Computed values

r2SCAN+rVV10 gives the (1 1 0) ordered Mg0.5Hg0.5SnAs2 surface in #82 (outermost layer HgSnAs2, subsurface MgSnAs2 and, on the other side, outermost layer MgSnAs2, subsurface HgSnAs2) a mean surface excess energy per unit area of 0.68 J/m2 and an average isotropic surface stress (positive = tensile) of 0.6 N/m. r2SCAN+rVV10 predicts that the (0 1 3) ZnIn3AsTe4 surface in #1 (outermost layer InTe2, subsurface ZnIn2AsTe and, on the other side, outermost layer Te, subsurface ZnIn2AsTe) has a mean surface excess energy per unit area of 0.53 J/m2, an energy of filled surface states above the top of the valence band of 0.12 eV and an average isotropic surface stress (positive = tensile) of 0.2 N/m. r²SCAN gives the (0001) surface of Ti2Co3Si in P63/mmc (ending in Ti over Si and, on the other side, ending in 3 Co over Ti) a mean surface excess energy per unit area of 2.39 J/m2 and an average isotropic surface stress (positive = tensile) of 2.2 N/m. r²SCAN predicts that the (0 0 1) Sc5WRu6 surface in #65 (outermost layer 3 Ru, subsurface Sc2W and, on the other side, outermost layer 3 Sc, subsurface 3 Ru) has a mean surface excess energy per unit area of 2.38 J/m2 and an average isotropic surface stress (positive = tensile) of 1.0 N/m. r²SCAN gives the (1 0 1) Sr2MgPt4Sn3 surface in #115 (outermost layer 2 Sr, subsurface PtSn and, on the other side, outermost layer MgPt, subsurface PtSn) a mean surface excess energy per unit area of 0.92 J/m2 and an average isotropic surface stress (positive = tensile) of 0.5 N/m. r²SCAN gives the (100) surface of ScMg2Ag in F-43m (ending in ScMg over MgAg and, on the other side, ending in MgAg over ScMg) a mean surface excess energy per unit area of 1.14 J/m2 and an average isotropic surface stress (positive = tensile) of 1.6 N/m. r²SCAN gives the (1 0 1) MgIn2Sn surface in #99 (outermost layer In, subsurface Sn and, on the other side, outermost layer In, subsurface Mg) a mean surface excess energy per unit area of 0.46 J/m2 and an average isotropic surface stress (positive = tensile) of 0.8 N/m. r²SCAN predicts that the (010) surface of Y7Pt2Se2 in Imm2 (ending in Y over Y and Y and, on the other side, ending in YSe2 over Y) has a mean surface excess energy per unit area of 0.90 J/m2 and an average isotropic surface stress (positive = tensile) of 0.4 N/m. r²SCAN gives the (0001) Ti9O2N4 surface in #165 (outermost layer a half-occupied layer of O, subsurface N and, on the other side, outermost layer a half-occupied layer of O, subsurface 3 Ti) a mean surface excess energy per unit area of 2.66 J/m2 and an average isotropic surface stress (positive = tensile) of 0.3 N/m. r²SCAN predicts that the (0001) CaCu5-type LaCo5 surface (outermost layer LaCo2, subsurface 3 Co and, on the other side, outermost layer 3 Co, subsurface LaCo2) has a mean surface excess energy per unit area of 1.87 J/m2 and an average isotropic surface stress (positive = tensile) of 1.1 N/m. r²SCAN gives the (0 0 1) Y5Mg13Cu5 surface in #63 (outermost layer Mg, subsurface Mg and Mg) a mean surface excess energy per unit area of 0.95 J/m2 and an average isotropic surface stress (positive = tensile) of 0.2 N/m. r²SCAN predicts that the (0 1 0) Y3MgAgAu2Ga2 surface in #38 (outermost layer Ga, subsurface Au and, on the other side, outermost layer YMgAg, subsurface Ga) has a mean surface excess energy per unit area of 1.36 J/m2 and an average isotropic surface stress (positive = tensile) of 1.0 N/m. r2SCAN+rVV10 predicts that the (1 0 1) Ba3As4 surface in #43 (outermost layer 2 As, subsurface 3 Ba) has a mean surface excess energy per unit area of 0.69 J/m2 and an average isotropic surface stress (positive = tensile) of 0.5 N/m. r²SCAN predicts that the (100) surface of Y3Au2 in P4/mbm (ending in Y over Au and, on the other side, ending in Au over Y) has a mean surface excess energy per unit area of 1.16 J/m2 and an average isotropic surface stress (positive = tensile) of 0.5 N/m. r²SCAN gives the (001) surface of FeNi2 in C2/m (ending in Fe over Ni and, on the other side, ending in Ni over Fe) a mean surface excess energy per unit area of 2.66 J/m2 and an average isotropic surface stress (positive = tensile) of 2.1 N/m. r²SCAN gives the (1 1 1) Heusler Pd2TiIn surface (outermost layer Ti, subsurface Pd and, on the other side, outermost layer Pd, subsurface In) a mean surface excess energy per unit area of 1.62 J/m2 and an average isotropic surface stress (positive = tensile) of 1.2 N/m. r²SCAN predicts that the (1 1 0) C15 HfZn2 surface in #227 (outermost layer Zn, subsurface HfZn and, on the other side, outermost layer HfZn, subsurface Zn) has a mean surface excess energy per unit area of 1.84 J/m2 and an average isotropic surface stress (positive = tensile) of 1.5 N/m. r²SCAN predicts that the (001) surface of WMoNiB2 in Imm2 (ending in NiB2 over Mo and, on the other side, ending in W over Mo) has a mean surface excess energy per unit area of 3.76 J/m2 and an average isotropic surface stress (positive = tensile) of 3.5 N/m. r²SCAN predicts that the (11-21) LaNiZn surface in #189 (outermost layer Zn, subsurface Ni and, on the other side, outermost layer 2 Ni, subsurface 2 La) has a mean surface excess energy per unit area of 1.02 J/m2 and an average isotropic surface stress (positive = tensile) of 1.0 N/m. r²SCAN gives the (21-30) surface of SrBPO5 in P3121 (ending in O (out of BO2) over O (out of BO3), SrPO2 (out of Sr2BP2O2), O, SrP (out of SrPO), BO (out of BO2), O, 2 O (out of 3 O), O, BO3, SrBPO2 (out of Sr2BP2O2), O, SrP (out of SrPO) and BO2 and, on the other side, ending in O (out of SrPO) over O, SrP (out of Sr2BP2O2), O (out of 3 O), O (out of BO2), O (out of SrPO), O, SrBP (out of Sr2BP2O2), BO2 (out of BO3), O, 3 O, O, BO (out of BO2) and SrPO) a mean surface excess energy per unit area of 0.80 J/m2, an energy of filled surface states above the top of the valence band of 0.41 eV, a lowest empty surface level below the bottom of the conduction band of 0.71 eV and an average isotropic surface stress (positive = tensile) of 1.2 N/m. r²SCAN gives the (1 1 1) HfSn surface in #198 (outermost layer Hf, subsurface 3 Sn and, on the other side, outermost layer Sn, subsurface 3 Hf) a mean surface excess energy per unit area of 1.43 J/m2 and an average isotropic surface stress (positive = tensile) of 1.6 N/m. r²SCAN predicts that the (1 1 1) Ti7TaC8 surface in #225 (outermost layer a half-occupied layer of Ti, subsurface 4 C) has a mean surface excess energy per unit area of 4.48 J/m2 and an average isotropic surface stress (positive = tensile) of -1.5 N/m. r²SCAN predicts that the (1 0 1) CaNiZnSi2 surface in #119 (outermost layer Ca, subsurface Ni and, on the other side, outermost layer Zn, subsurface Si) has a mean surface excess energy per unit area of 1.28 J/m2 and an average isotropic surface stress (positive = tensile) of 0.5 N/m. r²SCAN predicts that the (0001) LaMg4Cu surface in #189 (outermost layer 3 Mg, subsurface LaMgCu and, on the other side, outermost layer LaMgCu, subsurface 3 Mg) has a mean surface excess energy per unit area of 0.93 J/m2 and an average isotropic surface stress (positive = tensile) of 0.4 N/m. r²SCAN predicts that the (0 0 1) ordered CuGa0.5Al1.5 surface in #115 (outermost layer a half-occupied layer of Cu, subsurface 2 Al and, on the other side, outermost layer a half-occupied layer of Cu, subsurface GaAl) has a mean surface excess energy per unit area of 1.60 J/m2 and an average isotropic surface stress (positive = tensile) of 0.1 N/m. r²SCAN gives the (1 0 0) filled skutterudite TbFe4P12 surface (outermost layer 4 P, subsurface 4 Fe and, on the other side, outermost layer TbP4, subsurface 4 P) a mean surface excess energy per unit area of 1.43 J/m2 and an average isotropic surface stress (positive = tensile) of 0.0 N/m. r2SCAN+rVV10 gives the (01-120) HgGa4As4Se surface in #160 (outermost layer Se, subsurface HgGa4As4 and, on the other side, outermost layer HgGa4As4, subsurface Se) a mean surface excess energy per unit area of 0.73 J/m2 and an average isotropic surface stress (positive = tensile) of 0.5 N/m. r2SCAN+rVV10 gives the (2 1 0) pyrite-type manganese ditelluride surface (outermost layer Mn, subsurface Te and, on the other side, outermost layer Te, subsurface Te and Mn) a mean surface excess energy per unit area of 0.58 J/m2 and an average isotropic surface stress (positive = tensile) of 0.9 N/m. r²SCAN gives the (0001) YIr3Ga2 surface in #191 (outermost layer YGa2, subsurface 3 Ir and, on the other side, outermost layer 3 Ir, subsurface YGa2) a mean surface excess energy per unit area of 2.09 J/m2 and an average isotropic surface stress (positive = tensile) of 2.9 N/m. r²SCAN predicts that the (01-12) Cu2Cr3GeS8 surface in #166 (outermost layer Cr2S4, subsurface Cu and, on the other side, outermost layer Cu, subsurface CrGeS4) has a mean surface excess energy per unit area of 0.67 J/m2 and an average isotropic surface stress (positive = tensile) of 0.4 N/m. r²SCAN predicts that the (0 1 -2) CdSnGeAsP surface in #1 (outermost layer Ge, subsurface Sn and, on the other side, outermost layer As, subsurface P) has a mean surface excess energy per unit area of 0.50 J/m2 and an average isotropic surface stress (positive = tensile) of 1.1 N/m. r²SCAN predicts that the (10-11) V4AlC2P surface in #187 (outermost layer V, subsurface C and, on the other side, outermost layer P, subsurface V and C) has a mean surface excess energy per unit area of 2.39 J/m2 and an average isotropic surface stress (positive = tensile) of 2.0 N/m.